With r2SCAN, we obtain for Li11Ti5O16 (P-1, #2) an E_f of -2.77 eV/atom.